Computed values

[PBEsol] InGa3As2Sb2 (space group C2), Al substituting for Ga (site 2 of 2), 1 in 12: ΔE_sub = -0.12 eV
[PBEsol] PdTe2 (space group #164): mean density of states in a window of roughly ±0.4 eV centred on EF = 0.477 states/eV per atom
[AM05] Na3NbSe4(001) surface (space group #217), 11.0 Å thick film: electron affinity χ = 4.23 eV
[LDA] In3GaBi4 (space group #215), substitutional Al impurity at the Ga site (Al_Ga), substituted fraction x = 1/4: mean density of states in a window of roughly ±0.4 eV centred on EF = 0.432 states/eV per atom